DFT results

crystal  space group  method  remark  ΔH$_f$ [eV per atom]
TaRh$_5$  Cmmm  SG4  -  -0.39
InSb$_3$SSe$_5$  Cm  r2SCAN-L  doubtful: it includes the strain energy of another functional's geometry  -0.35
K2GaScO4  P2/m  HSE  -  -2.27
WMoN  C2/m  BLYP  doubtful: it includes the strain energy of another functional's geometry  -0.09
Cs$_4$AuLiAs$_2$  C2/m  PBEsol+D3(BJ)  -  -0.59
ordered Cs$_{0.75}$Rb$_{0.25}$NaSe$_{0.5}$Te$_{0.5}$  I4mm  DFT-LDA  doubtful: it includes the strain energy of another functional's geometry  -1.08
Mg$_4$Cd$_2$Te$_5$Se  P1  r²SCAN  -  -0.94
ordered Ba$_{0.5}$Ca$_{0.5}$Eu$_2$  P4/mmm  GGA-PBEsol  -  0.02
Mg$_6$La$_4$AgAu  Fmm2  r2SCAN+SOC  -  -0.23
Ag$_2$TeBr$_4$I$_2$  I4/m  GGA-PBEsol  -  -0.33
HfZrNb2V4Ge4  I4mm  PET-OMat-S (machine-learned potential)  -  -0.56
C$_3$Si$_5$  R3m  MACE-MPA-0 (machine-learned potential)  -  0.00
Rh$_2$In$_3$Sn  Fmm2  HSE  -  -0.51
RbBrF  I4/mmm  AM05  -  -1.99
Ti$_5$Rh$_3$  Im$\bar{3}$m  PET-OMAD-S (machine-learned potential)  -  -0.63
Ag$_2$CdSe$_4$  I4$_1$/a  DFT-LDA  -  -0.04
CsLiMgS$_2$  I$\bar{4}$m2  DFT-LDA  -  -1.51
Ti$_2$ZnAl  P4/mmm  SevenNet-0 (machine-learned potential)  -  -0.39
Cu$_2$CdGeTe$_4$  I$\bar{4}$2m  DFT-LDA  doubtful: it includes the strain energy of another functional's geometry  -0.09
BaRhInSn  R3m  r²SCAN  -  -0.55
Cs$_2$PbCl$_2$At$_2$  I4/mmm  LDA+SOC  doubtful: it includes the strain energy of another functional's geometry  -1.32
ZrTiPd  P4/nmm  rev-vdW-DF2  -  -0.46
La$_3$LuCo$_4$Si$_4$  I4mm  GGA-PBEsol  doubtful: it relaxed to a cell whose proportions differ from the given one's by over 8%  -0.73
Hg$_3$Zn$_4$Te$_7$  I$\bar{4}$m2  GGA-PBEsol  -  -0.27
Ag2LiRhH6  Fm-3m  GGA-PBEsol  -  -0.03
Y$_4$P$_3$Se  I4/mmm  vdW-DF  doubtful: it includes the strain energy of another functional's geometry  -1.83
RuPt  P4/nmm  r²SCAN  -  -0.04
ZnHg$_5$Se$_4$Te$_2$  P3m1  r²SCAN  -  -0.28
LaYPt$_2$  Amm2  PET-MAD-S 1.6 (machine-learned potential)  -  -1.31
RbLi2BiBr6  R-3  r2SCAN+D4  doubtful: it includes the strain energy of another functional's geometry  -1.59
CsY$_2$TlS$_4$  P$\bar{6}$m2  GGA-PBEsol  -  -1.71
Mg$_2$TaAlB$_8$  P6/mmm  rev-vdW-DF2  -  -0.28